atomic H adsorbed on Ir(111) precovered with 7.8 CH per nm², 1.03 nm² cell / optB88-vdW//rev-vdW-DF2 (remark: the same calculation in rev-vdW-DF2 missed its lab check on clean surfaces) / reaction energy of formation from gaseous H<sub>2</sub>: -0.31 eV / adsorption energy difference from the bare surface (positive if weaker): 0.16 eV
PF adsorbed on Si-terminated CoSi2(111) / optB88-vdW//rev-vdW-DF2 (remark: the same calculation in rev-vdW-DF2 missed its lab check) / reaction energy to form it from the gases HF, PH<sub>3</sub> and H<sub>2</sub>: -1.02 eV
O-site Cl dopant in amorphous InGaZnO (In/Ga/Zn = 5/1/6), at an O site originally bonded to Ga at 1.84 Å, In at 2.06 Å, In at 2.16 Å, Fermi level at the conduction band minimum, against ½Cl2 and ½O2 / HSE06 (relaxed in HSE06) (remark: a learned potential made the glass; not checked against measurements; one site in one model) / formation energy of the defect in the +1 charge state: 1.90 eV
surface-bound Al(N(CH<sub>3</sub>)<sub>2</sub>) on NiAl (110), Al/Ni-terminated / optB88-vdW//rev-vdW-DF2 (remark: the same calculation in rev-vdW-DF2 missed its lab check) / formation energy w.r.t. Al(s) + CH<sub>4</sub>(g) + NH<sub>3</sub>(g) + H<sub>2</sub>(g): 0.50 eV